DFT results

| Formula | Space group | Functional | ΔE_mix vs. Cm Cd4ZnS3Se2 and Cm Mg4ZnS3Se2 [meV per atom] |
|---|---|---|---|
| Cd3MgS3Se2Zn | Cm | HSE06 | 7.152 |